First-principles data

reaction dmap* → CH3CHCH2N(CH3)CH3* + O* on Al-terminated Ni2Al3(10-11), dmap: 1-dimethylamino-2-propoxide | harmonic transition-state theory on optB88-vdW//rev-vdW-DF2 (remark: the same calculation in rev-vdW-DF2 missed its lab check on barriers) | log₁₀ of the forward rate constant k_f (s⁻¹) at 200 °C: 1.6 | log₁₀ of the forward rate constant k_f (s⁻¹) at 300 °C: 3.7 | log₁₀ of the forward rate constant k_f (s⁻¹) at 400 °C: 5.2 | log10 of the backward rate constant in site⁻¹ s⁻¹ at 300 °C and unit coverages: -11.3
a-In-Ga-O (cation ratio In:Ga = 1:5), Ga atom (bonded to 5 O; to 4 O without the defect; 3.31 Å from the defect) at interstitial H (charge -1; as H on metal; nearest metals Ga at 1.5 Å, Ga at 2.2 Å, Ga at 2.6 Å, Ga at 3.2 Å and Ga at 3.3 Å) | r2SCAN (remark: not checked against measurements; a learned potential made the glass; usually not the lowest form at this charge; without the cell's charged background, about 0.2 eV higher per unit of positive charge; with the core hole its sign may differ) | Ga 1s XPS binding energy shift (initial-state approximation) referenced to the mean of all Ga sites in the defect-free film: -0.24 eV | Ga 1s binding energy shift without final-state effects, relative to the same atom in the absence of the defect: 0.01 eV
H-capped 4H-SiC(000-1) with 12.2 H per nm² swapped for I (one H on every top C before exchange), cell area 0.98 nm² | RPBE//r2SCAN+rVV10 (remark: a rebuilt layer, which a real surface needn't reach; on the hexagonally stacked one of this polytype's two terraces; r2SCAN+rVV10 missed its lab check on level shifts) | E_vac(modified) − E_vac(unmodified), each relative to the potential deep in the slab: 1.83 eV
HfO2 on Si(001), O atom (bonded to 3 Hf at 2.04 to 2.11 Å; 2.5 Å from the defect's centre; 3.8 Å into the amorphous HfO2 from the interface) at an O vacancy (charge +1; spin moment 1 μB; 3.2 Å into the amorphous HfO2 from the interface) in a stack | r2SCAN ΔSCF on HSE06 geometries (remark: atoms' shifts narrowly missed their lab check; one small model of the interface; the mean of any spin-split line) | O 1s core-level shift with respect to the mean binding energy in the interior of a-HfO₂ without the defect: 0.75 eV
amorphous Ga-Zn oxide (Ga:Zn = 1:2), O atom (bonded to 2 Ga and 1 Zn; 3.13 Å from the defect) at interstitial H (charge -1; as H on metal; nearest metals Zn at 1.6 Å, Zn at 2.0 Å, Zn at 2.7 Å, Zn at 2.9 Å and Zn at 3.0 Å) | r2SCAN (remark: such values missed their lab check; a learned potential made the glass; usually not the lowest form at this charge; includes a lasting rearrangement of the glass) | ¹⁷O quadrupolar coupling constant C_Q: 5.10 MHz | EFG tensor asymmetry: 0.59
wurtzite ZnO, defect pair of an Ag substitutional on Zn and a N substitutional on O, charge 0, spin 1, about C1 symmetry, nucleus: O with 3 Zn at 1.95 to 1.96 Å and 1 Ag at 2.15 Å, 3.57 Å from the atom with the most spin | r2SCAN on HSE06 geometries (remark: the ground state is unsure) | quadrupolar coupling constant χ of oxygen-17: -0.89 MHz | Voronoi spin population of the atom: 0.131 electrons
an O vacancy near the interface of amorphous HfO2 on amorphous Al2O3, 0.1 Å into the amorphous Al2O3 from interface 1, at a site bonded to 1 Al + 2 Hf | HISS (remark: one site in one model; a nearby site is lower; a lower state of another sort isn't counted; the same calculation in HSE06 missed its lab check) | effective Hubbard correlation energy U of the defect at charge 0: 0.88 eV
hydrolysis of the Si–O bond of Si(OH)₃-OH in aqueous solution, associative reaction in pure water with 2 more waters included explicitly | B3LYP-D4/C-PCM (remark: this method missed its lab check) | rise in G at 25 °C evaluated between the same two points as the ωB97M-V barrier: 99.7 kJ/mol
bixbyite Y₂O₃, defect pair of a Ge substitutional on Y and a Zr substitutional on Y, charge 0, on the Y site with 6 O at 2.28 Å and the Y site with 6 O at 2.25 to 2.33 Å, atom: Ge with 3 O at 2.00 to 2.06 Å, part of the defect | r2SCAN | ground-state q_Bader(Ge): 1.28 e
Cu diffusion along the coincidence interface of Ru(0001) with TiN(001), 16:11 surface unit cells, twist angle 4.3°, in-plane strain in TiN of 3.1% and -0.2% | PBEsol (remark: the same calculation in r2SCAN missed its lab check; an idealized interface) | energy of substitutional Cu relative to the lowest-energy Cu configuration there: 0.00 eV | energy of the Cu–vacancy pair on the Ru lattice sites above the Cu ground-state configuration there: 0.49 eV
N_O in amorphous In-Ga-Zn-O (In:Ga:Zn = 3:1:1), charge +1, as N bonded to an O, with O bonded to Zn at 2.00 Å, In at 2.21 Å, In at 2.64 Å, and N bonded to Zn at 1.93 Å, In at 2.12 Å, In at 2.16 Å | r2SCAN (remark: a learned potential made the glass) | O-N bond length: 1.517 angstrom | highest harmonic vibrational frequency of the defect atoms (host fixed): 781 1/cm | Bader charge on that O atom: -0.88 e | Bader charge on that N atom: -0.88 e
reactant complex of the gas-phase abstraction Rh(EtCp)(CO)2 + H → Rh(cyclo[C(CHCH3)CHCHCHCH])(CO)2 + H2, doublet state | ωB97X-D3(BJ) | distance between the C and H atoms whose bond is broken in the reaction: 1.10 angstrom | MBO of the C–H bond that breaks in the reaction: 0.94 | hydrogen–hydrogen distance for the bond formed by the reaction: 3.25 angstrom | Mayer bond index for the H-H bond formed by the reaction: 0.00